Simulation summary

When gaseous Te(vinyl)2 (name: divinyltellurium) is calculated with CCSD(T)//ωB97X-D3(BJ) (remark: not checked against measurements), the VIE is 7.83 eV and the adiabatic ionization energy is 7.69 eV. When the etch step (*O)3Si(OH) + HF(g) → (*O)2SiF(OH) + *OH (HF breaking the Si-O back bond, with a neighbouring group of the surface as the proton's relay) on a-SiO2 slab carrying 1.4 free OH per nm² of surface (initial d(Si-O) = 1.62, 1.63, 1.65, 1.66 Å at the reacting Si, 1.63 Å bond broken, cell area 1.45 nm²) is calculated with HSE06-D3(BJ)//r2SCAN+rVV10 (remark: not checked against measurements; one patch of a glass that a learned potential made; one site of one small amorphous model; other bonds change too; the surface is metastable, as it has a lower form), the product energy relative to the separated reactants is -1.35 eV. We ran HSE on Cl on O's site next to a vacancy of O in MgO (Fm-3m) (in the lowest form on its migration path) (remark: a rival form or path lies close; not checked against measurements) and found that its V_rel (q = +1, EF = VBM) is 15.4 Å³ and its Ω_rel for q = +1 with EF at the conduction-band minimum is 25.8 Å³. When boron- and lanthanum-codoped wurtzite AlN, with 4.17% and 4.17% of cation sites occupied, respectively (cell and ions relaxed to zero stress, single Al44B2La2N48 SQS cell) is calculated with GGA-PBEsol (remark: the same calculation in HSE06 missed its lab check), the calculated E_gap (counting any defect levels) is 3.2 eV. We ran rev-vdW-DF2 on the WOF4 + B → WOF3 + BF reaction with all species adsorbed on W(110) (remark: this method missed its lab check) and found that its E_act vs. separately adsorbed reactants is 0.73 eV. When a Ga atom (bonded to 4 O at 1.82 to 1.97 Å) in amorphous InGaZnO_x (In/Ga/Zn molar ratio 2/2/1) (defect-free, melt-quenched sample 4) is calculated with HSE06 on r2SCAN geometries (remark: such values missed their lab check; a learned potential made the glass), the quadrupole interaction constant C_Q of the ⁷¹Ga nucleus is 32.2 MHz. We ran DD-PBE0 on HSE06 geometries on the O_N–V_Si center in orthorhombic N2OSi2 (Cmc21) (charge 0, spin 1/2, about C1 symmetry, nucleus: Si with 1 O at 1.62 Å and 3 N at 1.70 to 1.89 Å, 3.08 Å from the atom with the most spin) and found that its net unpaired spin inside the atomic Voronoi polyhedron is 0.017 electrons. When AlMe2Cl on the (110) face of bare GaSb (molecular adsorbate, areal density 0.63 nm⁻²) is calculated with r2SCAN+rVV10 (remark: this method missed its lab check; counts from the monomer, though the vapour can be largely dimers), the adsorption energy (negative if bound) is -1.38 eV. When the band of the bend of SiH bonded to three Si (4 modes per cell) at the reacting site after the step SiH2Cl2(g) → SiH2Cl* + Cl* (at two bonded surface atoms (bare Ge and bare Ge)) on otherwise hydrogen-terminated Si(110) surface (1.3 nm² per periodic cell) is calculated with rev-vdW-DF2 (remark: not checked against measurements; the product may have lower forms), the absolute IR intensity A per cell (E-field perpendicular to the surface) is 2.9 km/mol. We ran r2SCAN ΔSCF on an In atom (neighbours O at 2.07, 2.10, 2.18, 2.20, 2.35 and 2.49 Å; nearest metal In at 2.94 Å; 3.03 Å from the defect) at interstitial H (charge +1; as a hydroxyl; nearest metals In at 2.6 Å, In at 2.6 Å, In at 2.9 Å, In at 3.0 Å and In at 3.2 Å) in In2O3 in the amorphous phase (remark: not checked against measurements; a learned potential made the glass; without the cell's charged background, about 0.2 eV higher per unit of positive charge) and found that its In 3d BE shift vs. mean In BE of the defect-free film is 0.35 eV. We ran harmonic transition-state theory on r2SCAN+rVV10//rev-vdW-DF2 on the surface reaction HCN_ads → CN_ads + H_ads on tetragonal MoSi2(110) terminated by both Mo and Si atoms (remark: the same calculation in rev-vdW-DF2 missed its lab check on barriers; a much lower path may exist) and found that its decadic logarithm of the forward rate coefficient in s⁻¹ at 200 °C is -2.4, its decadic logarithm of the forward rate coefficient in s⁻¹ at 300 °C is 0.5, its decadic logarithm of the forward rate coefficient in s⁻¹ at 400 °C is 2.5, its log10 kb (s⁻¹ per site, unit coverages) at 300 °C is 6.8 and its common logarithm of the reaction probability per molecule striking the surface from the gas at 300 °C is 0.0. We ran r²SCAN on H_i defect in amorphous In-Ga-Zn oxide, cation ratio In:Ga:Zn = 4:1:1 (averaged across sites) (remark: a learned potential made the glass; not checked against measurements; the RPA puts such levels lower in energy) and found that its level depth EC − ε(+1/-1) with charge -1 limited to the hydride form is -1.26 eV. We ran optB88-vdW//rev-vdW-DF2 on the surface reaction N(CH3)2(ads) → CH3NCH2(ads) + H(ads) on ScSi(010) with mixed Sc/Si termination (c < a < b) (remark: the same calculation in rev-vdW-DF2 missed its lab check) and found that its barrier height from the adsorbed reactant to the transition state is 1.00 eV. When the reaction [O]* + MoCp2H2 → H* + [O]MoH(C5H5)2 (MoCp2H2 = bis(cyclopentadienyl)dihydridomolybdenum) at a full inhibitor layer of acetic acid (bound by AcOH → C2H3O* + O* + ½ H2; 3.9 per nm²), less one molecule per cell, on bare Mo(110) slab (supercell area 1.54 nm², p_gas = 10 Pa) is calculated with transition-state theory on r2SCAN+rVV10 (remark: not checked against measurements; a spectator ligand has slipped on or left its metal; from a constrained structure, not a true saddle; with estimated vibrations), the common logarithm of the net per-site reaction rate in s⁻¹ at 150 °C, competition from other reactions ignored is -26.7, the common logarithm of the net per-site reaction rate in s⁻¹ at 250 °C, competition from other reactions ignored is -19.1 and the common logarithm of the net per-site reaction rate in s⁻¹ at 350 °C, competition from other reactions ignored is -15.3. When a rutile TiO2/ZrO2 (101) superlattice (1 and 1 cation planes in turn, stress-free, space group Pc, the ideal rutile cell's axes, single domain at 0 K and fixed strain) is calculated with DFT-LDA (remark: the same calculation in r2SCAN+rVV10 missed its lab check; the cell is polar, so this may be a frozen ferroelectric's response; undoped rutile TiO2 comes out much too soft), the smallest eigenvalue of the static dielectric tensor is 49.0, the intermediate principal static relative permittivity is 64.0 and the static relative permittivity εr (maximum principal value) is 65.4. We ran DD-PBE0 on one N atom replacing one O atom in amorphous In-Ga oxide (In:Ga atomic ratio 3:1) (where the host O had one 1.95 Å bond to Ga and three bonds to In of 2.14, 2.26 and 2.45 Å) (remark: a learned potential made the glass; not checked against measurements, and a related check on crystals missed; a single hole may be bound too weakly; one site in one model) and found that its defect correlation energy U_eff is -0.24 eV. We ran HSE06 on r2SCAN geometries on an extra Cu atom in hydrogenated amorphous carbon (a-C:H) with 36% H (charge -1, Fermi level at mid-gap, mean over cells' lowest sites) (remark: not checked against measurements; the glass is a bond-switching model; the glass settled further in some cells) and found that its E_sol (ref. free Cu atom) is -0.26 eV. When the aqueous-phase conversion of [In(H2O)6]³⁺ to [In(C6H8N3O2)(H2O)3]²⁺ by uptake of C6H8N3O2⁻ and loss of 3 H2O (ligand, in any protonation state: L-histidinate) is calculated with PBE0-D3(BJ)/SMD//B3LYP-D4 with no outer waters (remark: the same calculation in ωB97M-V/SMD missed its lab check; the method's mean absolute error on like measurements is 8.8 log units), the log₁₀ K_bind (25 °C) is 27.5. We ran scalar-relativistic CCSD(T) on a free pair of neutral neon and strontium atoms (for the lowest-energy unrestricted determinant found) (remark: unlike r2SCAN's) and found that its Nα − Nβ at R = 0.3 Å is 2, its Nα − Nβ at R = 0.35 Å is 2, its Nα − Nβ at R = 0.4 Å is 2, its Nα − Nβ at R = 0.45 Å is 2, its Nα − Nβ at R = 0.5 Å is 2 and its Nα − Nβ at R = 0.6 Å is 2. When F on O's site in a stack of amorphous SiO2 between TiN(001) electrodes with 1.7 more O per nm² (2.0 Å from the electrode's outer plane at interface 1, at a site bonded to 2 Si + 1 Ti, 8.6×10¹³ per cm²) is calculated with LAK (remark: one site in one model), the number of electrons transferred from the defect to the electrode (Bader) is -0.52 and the fluorine Bader charge is -0.90 e. When the gas-phase reaction TiF4 → TiF3 + F is calculated with a collision-limit estimate on r2SCAN-D4//PBE0-D3(BJ) (remark: not checked against measurements), the upper bound on log10(k∞/s⁻¹) at 200 °C is -46.5, the upper bound on log10(k∞/s⁻¹) at 300 °C is -35.3 and the upper bound on log10(k∞/s⁻¹) at 400 °C is -27.4. When randomly located cobalt vacancy defects (V_Co) in cubic AlCo (Pm-3m) (defect-to-lattice-site ratio 2.8:100, corresponding to 6% of the cobalt positions) is calculated with r2SCAN on PBEsol geometries, the rough proportion of the projected density of states (PDOS) at the Fermi energy due to cobalt is 98 % and the rough proportion of the projected density of states (PDOS) at the Fermi energy due to aluminum is 2 %. We ran G0W0@r2SCAN + r2SCAN+rVV10 relaxation energies on the Ta_In defect in InP (remark: spin-orbit coupling matters here, and is left out; less sure for a partly filled d or f shell; not converged with the cell's size; not checked against measurements) and found that its (+1/+2) level relative to the valence band maximum is 0.70 eV. When the reaction GaCH3(g) + H* → GaH(CH3)* (insertion in a surface bond) at a surface P atom on H:GaP(001)-2×2 (dimers with one H each, 1.18 nm² simulation cell) is calculated with ωB97M-V//r2SCAN+rVV10 (remark: not checked against measurements), the activation energy with respect to the adsorbed reactant is 0.82 eV, the ΔETS with reactants at infinite separation as reference is 0.33 eV and the reverse reaction barrier is 1.81 eV.